First-principles data

| Compound | Case | Method | Remark | Result | expt. |
|---|---|---|---|---|---|
| titanium disilicide/diamond(111) interface | - | r2SCAN with HSE06 band edges | this method failed its lab check | φBn 3.89 eV; φBp 1.40 eV | - |
| osmium diboride/zinc oxide (000-1) interface | - | r2SCAN with HSE06 band edges | this method failed its lab check | φBn 0.07 eV; φBp 2.42 eV | - |
| zirconium carbide/SiGe(001) interface | - | r2SCAN with HSE06 band edges | this method failed its lab check | φBn 0.58 eV; φBp 0.45 eV | - |
| bismuth(0001)/single-layer zirconium triselenide junction | - | r2SCAN+rVV10 with HSE06 band edges | the sheet didn't stay whole; this method failed a lab check: a barrier's change between two contacts, against spectra | φBn 0.872 eV; φBp 0.352 eV | - |
| molybdenum disilicide/aluminum nitride (0001) interface | - | r2SCAN with HSE06 band edges | this method failed its lab check | φBn 2.78 eV; φBp 2.83 eV | - |
| ZrNi/aluminum nitride (0001) interface | - | r2SCAN with HSE06 band edges | this method failed its lab check | φBn 2.70 eV; φBp 2.91 eV | - |
| ScIn3 on β-Ga2O3(100) | - | r2SCAN with HSE06 band edges | this method failed its lab check | φBn -0.01 eV; φBp 4.20 eV | - |
| interface between Y3Si5(0001) and Si(111) | - | HSE06 hybrid DFT | an idealized interface; the same calculation in r2SCAN failed its lab check | Schottky barrier height for electrons 0.19 eV; Schottky barrier height for holes 0.96 eV | - |
| Im-3m Fe(100) on I-42m Cu2HgGeS4(001) | - | r2SCAN+rVV10 with HSE06 band edges | this method failed a lab check: a barrier's change between two metals on one substrate | φBn 0.59 eV; φBp 0.49 eV | - |
| TiPdGe on SiGe(001) | - | r2SCAN with HSE06 band edges | this method failed its lab check | φBn 0.69 eV; φBp 0.35 eV | - |
| tin/InAlAs2(001) interface | - | r2SCAN with HSE06 band edges | this method failed a lab check: a barrier's change between two contacts on one III–V crystal; this method failed a lab check: a barrier's change between two nitrides or other such compounds on Si or Ge | φBn 0.55 eV; φBp 0.81 eV | - |
| Fd-3m YRh2(111) on P63/mmc MoSe2(0001) | - | r2SCAN+rVV10 with HSE06 band edges | this method failed a lab check: a barrier's change between two metals on one substrate | φBn 0.40 eV; φBp 1.00 eV | - |
| film of amorphous Al0.7Ta0.3O1.31N0.33 on gallium nitride | - | r2SCAN with hybrid band edges | a learned potential made the glass; this method failed a lab check: barrier for electrons | barrier height for electrons going from GaN to Al0.7Ta0.3O1.31N0.33 1.837 eV | - |
| zirconium disilicide/indium phosphide (001) interface | - | r2SCAN with HSE06 band edges | this method failed a lab check: a barrier's change between two contacts on one III–V crystal; this method failed a lab check: a barrier's change between two nitrides or other such compounds on Si or Ge | φBn 0.29 eV; φBp 1.04 eV | - |
| tetragonal copper cadmium tin sulfide (001) covered by tetragonal manganese aluminum (001) | - | r2SCAN+rVV10 with HSE06 band edges | this method failed a lab check: a barrier's change between two metals on one substrate | φBn 0.35 eV; φBp 0.72 eV | - |
| NiGa/AlGaAs2(110) interface | - | r2SCAN with HSE06 band edges | this method failed a lab check: a barrier's change between two contacts on one III–V crystal; this method failed a lab check: a barrier's change between two nitrides or other such compounds on Si or Ge | φBn 0.91 eV; φBp 0.83 eV | - |
| orthorhombic cobalt sulfarsenide (120) covered by delafossite PtCoO2(01-12) | - | r2SCAN+rVV10 with HSE06 band edges | this method failed a lab check: a barrier's change between two metals on one substrate | φBn 0.83 eV; φBp 0.95 eV | - |
| amorphous Zr0.8Si0.2O2 on GaN | - | r2SCAN with hybrid band edges | a learned potential made the glass; this method failed a lab check: barrier for electrons | barrier height for electrons going from GaN to Zr0.8Si0.2O2 1.772 eV | - |
| film of amorphous Zr0.8Ta0.2O2.1 on 4H-SiC | - | r2SCAN with hybrid band edges | a learned potential made the glass; this method failed a lab check: barrier for electrons | barrier height for electrons going from 4H-SiC to Zr0.8Ta0.2O2.1 0.253 eV | - |
| hexagonal zinc sulfide (10-10) [4H polytype] covered by orthorhombic YGe(010) | - | r2SCAN+rVV10 with HSE06 band edges | this method failed a lab check: a barrier's change between two metals on one substrate | φBn 1.12 eV; φBp 2.32 eV | - |
| interstitially incorporated Cl at the boundary between C49-TiSi2(010) and the Si(001) substrate | 1.69×10¹⁴ per cm² | r2SCAN meta-GGA | another sort of site lies lower; a lone dopant may differ; an idealized interface; this method failed its lab check | Schottky barrier height for electrons 0.58 eV; Schottky barrier height for holes 0.20 eV | - |
| Ti2Ga3/germanium(111) interface | - | r2SCAN with HSE06 band edges | this method failed its lab check | φBn 0.62 eV; φBp 0.03 eV | - |
| Mg in place of Ga at the interface of ErAs(001) on GaAs(001), ending in As | 1.56×10¹⁴ per cm² | r2SCAN meta-GGA | the Fermi level reaches a band edge; an idealized interface; this method failed its lab check on Si and Ge | Schottky barrier height for electrons 0.98 eV; Schottky barrier height for holes -0.02 eV | - |
| niobium monoxide/β-Ga2O3(001) interface | - | r2SCAN with HSE06 band edges | this method failed its lab check | φBn 0.19 eV; φBp 3.99 eV | - |
| tetragonal Ba2ZnN2(001) covered by tetragonal niobium phosphide (001) | - | r2SCAN+rVV10 with HSE06 band edges | this method failed a lab check: a barrier's change between two metals on one substrate | φBn 0.12 eV; φBp 1.07 eV | - |
| zirconium nitride/germanium(111) interface | - | r2SCAN with HSE06 band edges | this method failed its lab check | φBn 0.28 eV; φBp 0.37 eV | - |
| Cu(111) on Sr-ended SrHfO3(101) (orthorhombic perovskite structure) | - | r2SCAN+rVV10 with HSE06 band edges | - | φBn 2.52 eV | - |
| RhSn/α-Ga2O3(11-20) interface | - | r2SCAN with HSE06 band edges | this method failed its lab check | φBn 0.70 eV; φBp 3.93 eV | - |
| film of amorphous Sc0.7Ti0.3O1.65 on 4H-SiC | - | r2SCAN with hybrid band edges | a learned potential made the glass; this method failed a lab check: barrier for electrons | barrier height for electrons going from 4H-SiC to Sc0.7Ti0.3O1.65 -0.026 eV | - |
| platinum/diamond(110) interface | - | r2SCAN with HSE06 band edges | this method failed its lab check | φBn 4.07 eV; φBp 1.22 eV | Pt on C (diamond): Schottky barrier for holes 2 eV (film, oxidised surface, boron-doped CVD layer) |
| R3m NiS(02-21) on F-43m ZnS(110) | - | r2SCAN+rVV10 with HSE06 band edges | this method failed a lab check: a barrier's change between two metals on one substrate | φBn 1.94 eV; φBp 1.46 eV | - |
| tantalum nitride/β-Ga2O3(010) interface | - | r2SCAN with HSE06 band edges | this method failed its lab check | φBn 0.32 eV; φBp 3.87 eV | - |